First-principles data

Crystal; Symmetry; Method; Result
HfZr5RuS; P1; r²SCAN; "ρ 7.606 g/cm³; average nearest-neighbor distance ⟨d_NN⟩ 2.501 Å; cell parameter a 5.241 Å; lattice constant b 5.922 Å; unit-cell parameter c 5.924 Å; mean nearest-neighbour distance of Zr 2.516 Å"
Sc₂Ag₂Ti₂Se₇S; Cm; r²SCAN; "ρ 5.006 g/cm³; average nearest-neighbor distance ⟨d_NN⟩ 2.552 Å; cell parameter a 13.45 Å; lattice constant b 7.577 Å; unit-cell parameter c 7.881 Å; conventional-cell β 125.4 degrees"
Os₂Sb₂TeS; P-1; HSE; "ρ 10.73 g/cm³; average nearest-neighbor distance ⟨d_NN⟩ 2.499 Å; cell parameter a 6.348 Å; lattice constant b 6.419 Å; unit-cell parameter c 6.465 Å; mean bond length at the Te site for 4-fold coordination 2.608 Å"
Hf₈Co₄Cu₃Rh; I4/mmm; r²SCAN; "ρ 12.46 g/cm³; average nearest-neighbor distance ⟨d_NN⟩ 2.752 Å; cell parameter a 6.388 Å; unit-cell parameter c 12.78 Å; mean bond length at the Rh site for 14-fold coordination 2.967 Å; mean bond length at the Cu site for 14-fold coordination 2.960 Å"
FeCoPd₄Ni₁₀; C2/m; r²SCAN; "ρ 9.768 g/cm³; average nearest-neighbor distance ⟨d_NN⟩ 2.467 Å; cell parameter a 5.593 Å; lattice constant b 15.02 Å; unit-cell parameter c 5.146 Å; conventional-cell β 117.6 degrees"
YCrFeCoC; Pmmm; GGA-PBEsol; "ρ 7.394 g/cm³; average nearest-neighbor distance ⟨d_NN⟩ 2.115 Å; mean bond length at the Fe site for 2-fold coordination 1.947 Å; mean bond length at the Cr site for 2-fold coordination 1.983 Å"
Fe₃CoPt₂Ni₆; Pm; r²SCAN; "ρ 11.35 g/cm³; average nearest-neighbor distance ⟨d_NN⟩ 2.508 Å; cell parameter a 5.160 Å; lattice constant b 3.543 Å; unit-cell parameter c 8.140 Å; conventional-cell β 107.7 degrees"
TiMo2NbTe3Se5; Pm; r²SCAN+rVV10; "ρ 6.571 g/cm³; average nearest-neighbor distance ⟨d_NN⟩ 2.591 Å; cell parameter a 6.058 Å; lattice constant b 3.424 Å; unit-cell parameter c 13.53 Å; conventional-cell β 90.88 degrees"